* smithsonite (zinc(II) carbonate): DFT (PBE) (remark: doubtful: it includes the strain energy of another functional's geometry) E_form -1.4 eV per atom [measured: formation enthalpy -812.78 kJ/mol (smithsonite, 298 K)]
* TaZr2TiN4 (space group P4/mmm): PET-OMat-S (machine-learned potential) E_form -1.6 eV per atom
* rock salt columbium carbide (space group Fm3̄m): SCAN E_form -0.7 eV per atom [measured: formation enthalpy -33.7 kcal/mol (cubic face-centered)]
* AlB2-type ScB2 (space group P6/mmm): DFT (PBE) E_form -0.9 eV per atom [measured: formation enthalpy -63.3 kcal/mol (298 K)]
* InBPSb (space group P3m1): DFT (PBEsol) E_form 0.1 eV per atom
* PdAg₂Sn (space group Fm3̄m): DFT (PBEsol) E_form -0.1 eV per atom
* AlZrC2 (space group R-3m): DFT (PBEsol) E_form -0.1 eV per atom
* CuAl2-type Ta2Ni (space group I4/mcm): DFT (PBEsol) E_form -0.3 eV per atom
* TaNbC₂ (space group P4/mmm): PET-MAD-S 1.6 (machine-learned potential) E_form -0.7 eV per atom
* In₂AlPSb₂ (space group I4̄m2): DFT (PBEsol) E_form -0.1 eV per atom
* MoTaW₂ (space group P4/mmm): r2SCAN meta-GGA E_form -0.1 eV per atom
* TaZrC2 (space group I41/amd): PET-MAD-S 1.6 (machine-learned potential) E_form -0.9 eV per atom
* HfTa₂C₃ (space group I4/mmm): r2SCAN meta-GGA (remark: doubtful: it includes the strain energy of another functional's geometry) E_form -0.9 eV per atom
* KZnP (space group P6₃/mmc): DFT (PBEsol) E_form -0.4 eV per atom
* Na5Li3Te4 (space group P-43m): DFT (PBEsol) E_form -0.9 eV per atom
* TaRhAl2 (space group P4/mmm): DFT-LDA E_form -0.5 eV per atom
* ScInN₂ (space group R3m): DFT (PBEsol) E_form -0.9 eV per atom
* copper monoiodide (CuI) (space group Cmcm): DFT (PBE) E_form 0.0 eV per atom [measured: CuI (zincblende, F-43m): formation enthalpy -68 kJ/mol]
* HgZnSTe (space group R3m): PET-OMat-S (machine-learned potential) E_form -0.3 eV per atom
* rock-salt TiC (space group Fm-3m): DFT (PBEsol) E_form -0.9 eV per atom [measured: formation enthalpy -184.5 kJ/mol (298 K)]
* HgZn₂S₃ (space group P3m1): DFT (PBEsol) E_form -0.6 eV per atom
* Zr₄CN₃ (space group P4/mmm): WC E_form -1.7 eV per atom
* rock salt indium mononitride (space group Fm3̄m): PET-MAD-S 1.6 (machine-learned potential) E_form 0.0 eV per atom [measured: InN (wurtzite, P63mc): formation enthalpy -21 kJ/mol (298 K)]
* TaSiC2 (space group P-4m2): rSCAN (remark: doubtful: it includes the strain energy of another functional's geometry) E_form 0.1 eV per atom
* Y₄SeS₃ (space group Pm3̄m): DFT (PBEsol) E_form -2.1 eV per atom
* NaCl-type strontium monoselenide: SCAN E_form -2.3 eV per atom [measured: formation enthalpy -385.8 kJ/mol, or -1.999 eV/atom (298 K)]
* SnSi₃ (space group P3m1): PET-MAD-S 1.6 (machine-learned potential) E_form 0.2 eV per atom
* TaNbGe (space group P3m1): r2SCAN meta-GGA E_form 0.0 eV per atom
* TaVC2 (space group R3m): DFT (PBE) (remark: doubtful: it includes the strain energy of another functional's geometry) E_form 0.0 eV per atom
* HfZrTi2N4 (space group P4/mmm): DFT (PBEsol) E_form -1.9 eV per atom
* CoCuGa₂ (space group Fm3̄m): PET-OMat-S (machine-learned potential) E_form -0.1 eV per atom
* TiRuGe (space group P4/nmm): DFT (PBE) E_form -0.5 eV per atom